DFT results

formula & symmetry & theory & mean density of states in a window of roughly ±0.2 eV centred on E$_{F}$ [states/eV per atom] & polycrystalline shear modulus in the Voigt-Reuss-Hill approximation [GPa] & aggregate Young's modulus Y (VRH) [GPa] & elastic stiffness c11 [GPa] & elastic stiffness c12 [GPa] & elastic stiffness c13 [GPa] \\
\hline
Al4N3P & P3m1 & GGA-PBEsol & 0.062 & 72.31 & 187.0 & 250.1 & 96.84 & 97.01 \\